Simulation summary

non-crystalline La-doped SiO$_2$ (5 cation % La)
functional: r2SCAN+rVV10
remark: a learned potential made the glass; the cells have voids
harmonic phonon specific heat at 100 K: 0.248 J/(g K)
harmonic phonon specific heat at 150 K: 0.385 J/(g K)
harmonic phonon specific heat at 200 K: 0.501 J/(g K)
harmonic phonon specific heat at 250 K: 0.599 J/(g K)
harmonic phonon specific heat at room temperature: 0.681 J/(g K)
harmonic phonon specific heat at 400 K: 0.808 J/(g K)